bare α-Al2O3 (0001) substrate, C atom (bonded to 3 H and Si; one of 3 alike) of intact adsorbed SiHMe3, θ = 0.73 nm⁻² / HSE06 ΔSCF on r2SCAN+rVV10 geometries (remark: not checked against measurements; at best metastable, as a reacted form is lower) / core-level C 1s binding-energy shift (relative to C bonded to 3 H and Si in gaseous SiHMe3) -0.31 eV
Ta5N6 (P63/mcm), Cu on N's site / optB86b-vdW on r2SCAN geometries (remark: not checked against measurements) / heat of solution of copper (references: bulk Cu, N2) 3.68 eV